DFT results

compound	method	remark	result
ZrNi2Si2 on Ge(110)	r2SCAN with HSE06 band edges	this method failed its lab check	ΦBn 0.52 eV; ΦBp 0.13 eV
ZrCu5 on ZnTe(001)	r2SCAN with HSE06 band edges	this method failed its lab check	ΦBn 1.08 eV; ΦBp 0.88 eV
Ti₂In₅ contact on InAlAs₂ (001)	r2SCAN with HSE06 band edges	this method failed its lab check	ΦBn 0.46 eV; ΦBp 0.90 eV
LaH₂ (111) [Fm3̄m] on BN (0001) [P6₃/mmc]	r2SCAN+rVV10 with HSE06 band edges	this method failed a lab check: a barrier's change between two metals on one substrate	ΦBn 1.30 eV; ΦBp 4.21 eV
Sc5Si3 on SiGe(001)	r2SCAN with HSE06 band edges	-	ΦBn 0.35 eV; ΦBp 0.69 eV
monoclinic tungsten trioxide-type WO₃ (010) covered by Ag (001)	r2SCAN+rVV10 with HSE06 band edges	-	ΦBn 0.11 eV
a-Mg₀.₇Hf₀.₃O₁.₃/SiGe gate stack	r2SCAN with hybrid band edges	a learned potential made the glass; this method failed its lab check	conduction band offset (insulator minus the semiconductor) 1.833 eV; valence band offset (barrier for holes from the semiconductor into the insulator) 3.284 eV
Ni₃Sb contact on β-Ga₂O₃ (001)	r2SCAN with HSE06 band edges	this method failed its lab check	ΦBn 1.21 eV; ΦBp 2.98 eV
Pm-3m TbZn(110) on Pnma SrY2O4(001)	r2SCAN+rVV10 with HSE06 band edges	this method failed a lab check: a barrier's change between two metals on one substrate; 4f levels left out	ΦBn 0.31 eV; ΦBp 4.99 eV
amorphous ZrO2 on monolayer MoSe2	r2SCAN with hybrid band edges	a learned potential made the glass; this method failed its lab check	conduction band offset (insulator minus the semiconductor) 1.47 eV; valence band offset (barrier for holes from the semiconductor into the insulator) 2.178 eV
Ir₂Si contact on H-terminated diamond (001)	r2SCAN with HSE06 band edges	this method failed its lab check	ΦBn 4.88 eV; ΦBp 0.41 eV
Tc (0001) [P6₃/mmc] on Ta₂O₅ (100) [C2/c]	r2SCAN+rVV10 with HSE06 band edges	this method failed a lab check: a barrier's change between two metals on one substrate	ΦBn 0.58 eV; ΦBp 4.10 eV
Li-terminated γ-LiAlO2-type LiAlO₂ (101) covered by NiAl (110)	r2SCAN+rVV10 with HSE06 band edges	-	ΦBn 2.61 eV
P-6m2 MoC(11-20) on Pmc21 AlGaN2(100) [wurtzite (11-20)]	r2SCAN+rVV10 with HSE06 band edges	this method failed a lab check: a barrier's change between two metals on one substrate	ΦBn 1.04 eV; ΦBp 3.35 eV
C₄₉-TiSi₂ contact on AlGaAs₂ (110)	r2SCAN with HSE06 band edges	this method failed a lab check: a barrier's change between two contacts on one III–V crystal; this method failed a lab check: a barrier's change between two nitrides or other such compounds on Si or Ge	ΦBn 0.64 eV; ΦBp 1.10 eV
Sr(111) on ScN(001) (rock salt structure)	r2SCAN+rVV10 with HSE06 band edges	-	ΦBn -0.55 eV
Fm-3m YSb(100) on I-42d SiO2(001)	r2SCAN+rVV10 with HSE06 band edges	this method failed a lab check: a barrier's change between two metals on one substrate	ΦBn 3.08 eV; ΦBp 4.75 eV
Ag₃Sn contact on AlN (0001)	r2SCAN with HSE06 band edges	this method failed its lab check	ΦBn 2.02 eV; ΦBp 3.59 eV
In (101) [I4/mmm] on La₂O₃ (0001) [P3̄m1]	r2SCAN+rVV10 with HSE06 band edges	this method failed a lab check: a barrier's change between two metals on one substrate	ΦBn 2.06 eV; ΦBp 3.22 eV
P-62m Pt2Ge(10-11) on P63/mmc InGaO3(10-12)	r2SCAN+rVV10 with HSE06 band edges	this method failed a lab check: a barrier's change between two metals on one substrate	ΦBn 0.17 eV; ΦBp 3.13 eV
PdCoO₂ contact on diamond (111)	r2SCAN with HSE06 band edges	this method failed its lab check	ΦBn 3.42 eV; ΦBp 1.87 eV
Cmcm Hf3AlN(010) on P4bm Ba2TiSi2O8(100)	r2SCAN+rVV10 with HSE06 band edges	this method failed a lab check: a barrier's change between two metals on one substrate	ΦBn 0.87 eV; ΦBp 4.99 eV
rock salt-type KBr (110) covered by W (110)	r2SCAN+rVV10 with HSE06 band edges	-	ΦBn 1.66 eV
AlB₂ (101̄1) [P6/mmm] on AgLaOS (102) [P4/nmm]	r2SCAN+rVV10 with HSE06 band edges	this method failed a lab check: a barrier's change between two metals on one substrate	ΦBn 0.41 eV; ΦBp 1.98 eV